First-principles data

crystal; case; method; remark; Ea(from adsorbed state, 250 °C) in the Arrhenius rate law [eV]; base-10 logarithm of the unimolecular rate constant from the adsorbed state in s⁻¹ at 250 °C
(-111) facet of monoclinic HfO2 bearing 2.3 terminal and 2.3 bridging hydroxyl (OH) groups per square nanometer; "reaction O-[C3H9Si]* + Ru(EtCp)2 → O-Ru(EtCp)* + [C3H9Si]EtCp (Ru(EtCp)2 = bis(ethylcyclopentadienyl)ruthenium) at a full inhibitor layer of (dimethylamino)trimethylsilane (bound by SiMe3(NMe2) + H* → SiC3H9* + C2H7N; 3.1 per nm²), 1.31 nm² cell, gas at 10 Pa"; transition-state theory on ωB97M-V//r2SCAN+rVV10; "not checked against measurements; crowded by its periodic images; from a constrained structure, not a true saddle; with estimated vibrations"; 6.07; -45.3